Calculated properties

glassy InGaZnO₄, O atom (bonded to 3 In; 2.92 Å from the defect) at interstitial H (charge +1; as a hydroxyl; nearest metals Ga at 2.5 Å, In at 2.7 Å, In at 2.8 Å, Ga at 3.1 Å and In at 3.1 Å) by r2SCAN meta-GGA (remark: not checked against measurements; a learned potential made the glass; without the cell's charged background, about 0.2 eV higher per unit of positive charge; with the core hole its sign may differ) → initial-state O 1s binding energy relative to the average for oxygen in the defect-free film -0.27 eV, defect-induced initial-state shift in the O 1s binding energy of the same atom 0.11 eV